First-principles data

bis(N,N'-diisopropylacetamidinato)iron adsorbed on α-cristobalite SiO2(101) with 4.9 single silanols per nm², coverage 0.61 per nm², intact by rev-vdW-DF2//r2SCAN+rVV10 (remark: the same calculation in r2SCAN+rVV10 missed its lab check) => binding energy to the surface (negative if bound) -1.00 eV